Crystal  Case  Method  Remark  Log10 of the reaction probability per collision (250 °C)
clean TiN (100) facet  reaction [C6H13S]* + Ru(tmm)(CO)3 → [C6H13S]Ru(tmm)(CO)2* + CO (Ru(tmm)(CO)3 = tricarbonyl(trimethylenemethane)ruthenium) at a full inhibitor layer of hexanethiol (bound by HexSH → C6H13S* + ½ H2; 5.6 per nm²), A = 1.78 nm², P = 10 Pa  transition-state theory on optB88-vdW//r2SCAN+rVV10  not checked against measurements; from a constrained structure, not a true saddle; with estimated vibrations  -68.9